DFT results

diffusion of the interstitial O along the coincidence interface of Si-terminated CoSi2(111) with β-Si3N4(0001), matched at 4:1 surface cells, rotated by 0°, Si3N4 strained by -1.2% and -1.2% by PBEsol (remark: the same calculation in r2SCAN missed its lab check; an idealized interface; depends on the coverage, as the cell is narrow) => energy of the defect at the boundary minus that of the same defect in bulk CoSi<sub>2</sub> -2.16 eV